First-principles data

nickel hafnium titanium oxide (Ni2HfTiO6) (space group R3, #146); PBE; V/N: 10.9 Å³/atom
bcc Fe, (001) slab, film thickness 7.0 Å; EAM (force field); surface energy: 1.79 J/m²; vs measured: Fe (δ, Im-3m): mean surface energy = 2.08 J/m² (solid at melting point)
intermetallic Ag5Cu2Al5 (space group P3m1, #156), Pb at the Ag position (PbAg) (next to 6 Ag and 6 Al), with 6.67% lead; LDA; D(E) averaged from about 0.4 eV below to about 0.4 eV above EF: 0.310 states/eV per atom
Hf5CP3N (space group Cm, #8); PET-OMat-S (machine-learned potential); ω_max(Γ) of the simulation cell: 557.4 cm-1; energy of mixing ΔE_mix (reference states: Hf5CN4 and Hf5CP4, both in space group I4/m): 117.9 meV/atom
ScInGaAlS6 (space group Cm, #8); PBEsol; mean In–neighbor distance (5 nearest neighbors): 2.563 Å; mean Sc–neighbor distance (5 nearest neighbors): 2.557 Å
tin platinum sulfide (SnPtS4) (space group P-3m1, #164), Sb at the Pt position (SbPt), 1 out of 4; PBE; computed largest energy gap near the Fermi level: 0.657 eV; computed electronic gap between occupied and empty levels: 0.000 eV
BaSrTe2 (space group P4/mmm); PBE; relative permittivity εr (electronic contribution, averaged over directions): 5.951; long-wavelength index of refraction (isotropic average): 2.439
2H-WSe2, neutral interstitial H atom (H_{i}), tungsten-rich, 24 atoms/cell; PBE+D3(BJ); defect formation enthalpy ΔHf: 1.07 eV
intermetallic ScTaFeCo (space group P4mm, #99), (110) slab, film thickness 6.5 Å; PBE; D(E) averaged from about 0.2 eV below to about 0.2 eV above EF: 0.920 states/eV per atom; largest on-site spin moment: 0.598 μ_B
β-BaZn2As2 (space group I4/mmm), (101) surface, 7.8 Å film; r2SCAN; IP: 4.67 eV
intermetallic CoPt2Ni2 (space group Imm2, #44), (010) slab, film thickness 5.4 Å; PBEsol; net magnetic moment μ: 0.82 Bohr magnetons per atom
HfZr4CN4 (space group Cm); PBE; D(E) averaged from about 0.4 eV below to about 0.4 eV above EF: 0.292 states/eV per atom
ordered WS0.5Se1.5 (space group P3m1, #156), Fe at the W position (FeW) (next to 6 Se), with 25% iron; WC (remark: doubtful: the moment doesn't fit the electron count, so bands are partly filled on this k-mesh); computed electronic gap between occupied and empty levels: 0.000 eV
ordered Hg0.8Zn0.2Se (space group R3m, #160), (11-20) slab, film thickness 6.4 Å; PBE; IP: 5.32 eV
HfZrS2Se2 (space group P3m1, #156); HSE06; computed largest energy gap near the Fermi level: 1.154 eV; computed electronic gap between occupied and empty levels: 1.154 eV
titanium chloride (TiCl3), Sn at the Ti position (SnTi) in a sheet, with 25% tin; RPBE; total magnetic moment per cell: 2 μ_B; largest on-site spin moment: 0.813 μ_B